| Formula | Symmetry | Theory | Result |
|---|---|---|---|
| ordered Na0.8Cs0.2I | No. 71 | r2SCAN+D4 | volume 38.8 Å³/atom |
| LaPt2Sn | R-3m | DFT-PBEsol | lowest optical phonon at the zone centre (negative if imaginary) 70.20 cm⁻¹; resistivity from phonons at 300 K (in the basal plane) 15.96 μΩ cm; resistivity from phonons at 300 K (along c) 45.94 μΩ cm; electron-phonon coupling constant λ 0.588; electrons' mean free path at 300 K 6.530 nm |
| ordered Cd0.25Zn0.75O | No. 25 | PET-OMat-S+D3(BJ) (machine-learned potential) | shear modulus (Hill average) 32.96 GPa; Young's modulus (Hill average) 90.82 GPa; Poisson's ratio (Hill average) 0.378; longitudinal speed of sound in a polycrystal 5.331 km/s; transverse speed of sound in a polycrystal 2.364 km/s; elastic Debye temperature 336.8 K |
| Cu2ZnHfS4 | No. 121 | HSE12s+SOC | calculated smallest direct gap 2.527 eV |